{"formula": "C–O bond scission in CO* to give C* + O* on Ru(10-15) at a precoverage of 14.8 O nm⁻²", "case": "lateral cell area: 1.35 nm²", "xc": "optB88-vdW//rev-vdW-DF2", "remark": "not checked against measurements; the surface itself rearranges; the layer rearranges into a higher form than its reference, and a lower one may exist; the search may have missed a lower arrangement of the layer", "ΔE_rxn (species adsorbed separately) [eV]": 2.39}
{"formula": "the reaction SiH3N(CH3)2* → N(CH3)2* + SiH3* on Mo(321)", "xc": "r2SCAN+rVV10//rev-vdW-DF2", "remark": "not checked against measurements", "ΔE_rxn (species adsorbed separately) [eV]": -1.16}
{"formula": "the reaction NH2* + O* → NH* + OH* on Cu(111)", "xc": "RPBE//rev-vdW-DF2", "remark": "not checked against measurements", "ΔE_rxn (species adsorbed separately) [eV]": -0.05}
{"formula": "reaction cyclo[C(CH2CH3)(SiI)CHCHCHCH]* → cyclo[C(CH2CH3)(Si)CHCHCHCH]* + I* on Si-terminated CoSi2(111)", "xc": "rev-vdW-DF2", "remark": "not checked against measurements", "ΔE_rxn (species adsorbed separately) [eV]": -0.37}
{"formula": "CoO(CH2CHCH2)(ads) → CoO(ads) + CH2CHCH2(ads) on Co(0001)", "xc": "rev-vdW-DF2", "remark": "this method puts whole depositions too far uphill", "ΔE_rxn (species adsorbed separately) [eV]": 0.27}
{"formula": "a-Si3N4 surface bearing 4.3 NH2 groups and 4.3 NH groups per nm²", "case": "reaction [C4H7O2]* + Ru(tmm)(CO)3 → [C4H7O2]Ru(tmm)(CO)2* + CO (Ru(tmm)(CO)3 = tricarbonyl(trimethylenemethane)ruthenium) at a full inhibitor layer of butanoic acid (bound by nPrCOOH + NH2* → C4H7O2* + NH3; 4.3 per nm²), less one molecule per cell,, slab cell with a surface area of 1.16 nm²", "xc": "ωB97M-V//r2SCAN+rVV10", "remark": "not checked against measurements; its edge-sharing tetrahedra may be unusually reactive; one patch of a glass that a learned potential made; the slab has a lower form", "E(adsorbed products) − E(separated reactants) [eV]": 0.93, "reaction energy to the fully separated products, referenced to the separated reactants [eV]": 1.01}
{"formula": "otherwise H-covered Ge(001) with a (2×1) reconstruction", "case": "reaction SnH3* → SnH* + H2(g) (elimination from an adsorbed fragment; the group's H leaves with one of its own H atoms) at the two atoms of one dimer (Ge-SnH3 and Ge-H), lateral cell area of 2.56 nm²", "xc": "HSE06-D3(BJ)//r2SCAN+rVV10", "remark": "not checked against measurements; the surface rearranged as it relaxed", "energy of reaction to the separated products [eV]": 0.61, "energy change of reaction up to the adsorbed products [eV]": 0.53, "energy of desorption of the gaseous product [eV]": 0.09}
{"formula": "NH3* + F* -> NH2* + HF* step on the Si-terminated NbSi2(10-12) slab", "xc": "rev-vdW-DF2", "remark": "not checked against measurements", "ΔE_rxn (species adsorbed separately) [eV]": 0.67}
{"formula": "bare (110) face of tungsten", "case": "reaction HfCp(NMe2)3 → C11H22HfN3* + H* (by C-H scission; HfCp(NMe2)3 = (cyclopentadienyl)tris(dimethylamido)hafnium) at a full inhibitor layer of thiophene (bound by thiophene → C4H4S*; 2.7 per nm²), less one molecule per cell,, slab cell with a surface area of 1.48 nm²", "xc": "rev-vdW-DF2//r2SCAN+rVV10", "remark": "not checked against measurements", "E(adsorbed products) − E(separated reactants) [eV]": -1.75}
{"formula": "the reaction CO* → C* + O* on Al-terminated θ-CuAl2(001)", "xc": "r2SCAN+rVV10//rev-vdW-DF2", "remark": "not checked against measurements", "ΔE_rxn (species adsorbed separately) [eV]": -2.29}
{"formula": "Si(110) surface with its remaining dangling bonds terminated by H", "case": "reaction SiH3* → SiH* + H2(g) (elimination from an adsorbed fragment; the group's H leaves with one of its own H atoms) at two bonded surface atoms (Si-SiH3 and Si-H), lateral cell area of 1.25 nm²", "xc": "HSE06-D3(BJ)//r2SCAN+rVV10", "remark": "not checked against measurements", "energy of reaction to the separated products [eV]": 2.15, "energy change of reaction up to the adsorbed products [eV]": 2.03, "energy of desorption of the gaseous product [eV]": 0.12}
{"formula": "CHC(C)O(ads) → CCO(ads) + CH(ads) on Rh(211)", "xc": "r2SCAN+rVV10//rev-vdW-DF2", "remark": "not checked against measurements; the slab's lower magnetic state isn't used", "ΔE_rxn (species adsorbed separately) [eV]": -0.55}